Simulation summary

compound; symmetry; system; functional; remark; result
Ca2ZnSn; P4/mmm; neutral Ca interstitial, 32-atom cell, from the pure elements; HSE06; doubtful: it includes the strain energy of another functional's geometry; E_f 1.51 eV
orthorhombic Ta5Au (100); Cmmm, No. 65; 3.4 Å film; MS-B86bl; doubtful: it includes the strain energy of another functional's geometry; γ_surf 2.60 J m⁻²